DFT results

## rhombohedral HgCa<sub>2</sub>I<sub>4</sub> (#166), V<sub>Ca</sub><sup>×</sup> center, 28-atom simulation cell
HSE06 hybrid DFT results
remark: doubtful
computed widest band gap in the vicinity of the Fermi level: 1.711 eV

## orthorhombic TaSr<sub>2</sub>RbO<sub>5</sub>(010) surface (#71), film thickness 12.5 Å
MS-PBEl results
electron affinity (EA): 2.40 eV

## monoclinic ordered PtS<sub>0.75</sub>Se<sub>1.25</sub> (#6)
HSE12s results
computed E<sub>gap</sub>: 0.42 eV

## tetragonal Ag<sub>2</sub>Pd<sub>5</sub>Sc(100) surface (#139), film thickness 8.0 Å
HSE06 hybrid DFT results
work function φ: 4.52 eV

## tetragonal CuTlS (#129), sheet, layer count 1
r2SCAN+SOC results
remark: doubtful: it includes the strain energy of another functional's geometry
formation energy from the elements: -0.28 eV/atom

## rhombohedral BiLa<sub>3</sub>O (#166), F<sub>O</sub> center, 1/7 substitution
HSE06 hybrid DFT results
DOS within ~0.4 eV of E<sub>F</sub>: 0.889 states/eV per atom

## orthorhombic WTiB<sub>2</sub>(010) surface (#26), film thickness 13.4 Å
PET-OMAD-S (machine-learned potential) results
E<sub>surf</sub>: 3.98 J m⁻²

## monoclinic Mo<sub>5</sub>NbCN<sub>5</sub> (#6)
PET-MAD-S 1.6 (machine-learned potential) results
Hill-averaged shear modulus G<sub>H</sub>: 124.1 GPa
VRH-averaged elastic modulus E: 319.8 GPa
largest normal-mode wavenumber at the simulation cell's Brillouin-zone center: 550.1 cm⁻¹
Voigt-Reuss-Hill Poisson ratio ν<sub>VRH</sub>: 0.289
polycrystalline longitudinal sound velocity: 6.895 km/s
transverse acoustic velocity v<sub>T</sub> in polycrystalline form: 3.757 km/s

## tetragonal ZnCaBa<sub>4</sub> (#123)
HSE06 hybrid DFT results
DOS within ~0.2 eV of E<sub>F</sub>: 1.082 states/eV per atom

## orthorhombic Ir<sub>5</sub>V(100) surface (#65), film thickness 5.7 Å
HSE12+SOC results
DOS within ~0.2 eV of E<sub>F</sub>: 0.623 states/eV per atom

## Al<sub>5</sub>NiCo<sub>2</sub>Ru<sub>2</sub>, (11-20) film, film thickness ~8 Å, plane indexed on the ordered lattice, Cu replacing the outermost Al atoms
HISS results
DOS within ~0.2 eV of E<sub>F</sub>: 0.231 states/eV per atom
spin polarisation of the electronic states near the Fermi level: 16.33 %
highest spin moment of any atom: 1.926 μ_B

## Cs2NaYbCl6 (Fm-3m), Sr substituting for Na, 1 in 4
GGA-PBEsol results
remark: doubtful
length of lattice vector a: 10.71 Å
ΔV<sub>atom</sub>/V<sub>atom</sub>: 3.233 %